Formula, Symmetry, Functional, 400–700 nm absorption cross section per volume of a sphere in water in the small-particle limit [μm²/μm³], 700–1350 nm absorption cross section per volume of a sphere in water in the small-particle limit [μm²/μm³]
orthorhombic Ti2TaMo3, Cmmm, DFT-r2SCAN, 14, 4.1
orthorhombic NbVW, Cmme, DFT-r2SCAN, 12, 3.9
monoclinic La4CoPdI2, P2/m, r2SCAN+rVV10, 17, 9.2
rhombohedral Sr4Zn2In, R-3m, DFT-r2SCAN, 40, 5.8
tetragonal Mn4NiIrAl2, P-4m2, DFT-r2SCAN, 13, 6.6
LaSnO, P4/nmm, DFT-r2SCAN, 17, 4.5
monoclinic Ca2Mg3Rh2, C2/m, DFT-r2SCAN, 26, 6.5
HoNi2Si2, I4/mmm, DFT-r2SCAN, 22, 7.0
PdAu2Zn8, Imm2, DFT-r2SCAN, 13, 3.2
cubic CaZn2In, Fm-3m, DFT-r2SCAN, 15, 3.3
tetragonal Mn2Ni9In, P4/mmm, DFT-r2SCAN, 14, 4.6
tetragonal Mn3Rh4Sn, I4/mmm, DFT-r2SCAN, 16, 5.2
orthorhombic BaRh3Si6, Cmcm, DFT-r2SCAN, 12, 5.0
tetragonal TbRh4B4, P42/nmc, DFT-r2SCAN, 14, 5.1
orthorhombic Sc2ZrZn5, Amm2, DFT-r2SCAN, 17, 5.2
tetragonal VFe6Ge, P4/mmm, DFT-r2SCAN, 12, 4.2